{"compound": "the reaction SiFCH3* → CH3* + SiF* on Si-terminated ZrSi2(021) (axes c < a < b)", "method": "RPBE//rev-vdW-DF2", "remark": "not checked against measurements", "reaction energy (each species adsorbed separately) [eV]": -0.39}
{"compound": "the reaction CF4* → CF3* + F* on Pt(111)", "method": "optB88-vdW//rev-vdW-DF2", "remark": "not checked against measurements", "reaction energy (each species adsorbed separately) [eV]": 0.40}
{"compound": "decomposition of surface-bound CHC to surface-bound C2 and H on Ru(10-15) with 8.9 coadsorbed O atoms per nm²", "system": "slab cell with a surface area of 1.35 nm²", "method": "rev-vdW-DF2", "remark": "not checked against measurements; the layer rearranges into a higher form than its reference, and a lower one may exist; the search may have missed a lower arrangement of the layer", "reaction energy (each species adsorbed separately) [eV]": 0.70}
{"compound": "decomposition of surface-bound Si2H6 to surface-bound SiH3SiH2 and H on Mo(321) with 5.4 coadsorbed Si atoms per nm²", "system": "slab cell with a surface area of 1.11 nm²", "method": "RPBE//rev-vdW-DF2", "remark": "not checked against measurements; an adsorbate has partly split; it may split as it lands; a bond is so stretched that an adsorbate may be little more than its pieces", "reaction energy (each species adsorbed separately) [eV]": -0.69}